At the r2SCAN (on a learned potential's structures, which DFT didn't relax again where its forces were small, with any size correction from that potential's own relaxations) level, V2Zn3O8 (space group R-3m) (ion: Zn, by: vacancy, directions: 3) shows a migration barrier for Zn by vacancies in all three directions of 0.83 eV.